Simulation summary

Crystal & Space group & Functional & Remark & Energy of mixing from In2Ga3As5 and In2Al3As5 in the C2 structure [meV/atom] \\
\hline
Al$_2$As$_5$GaIn$_2$ & #5 & PBE+D3(BJ) & doubtful: it includes the strain energy of another functional's geometry & 0.802 \\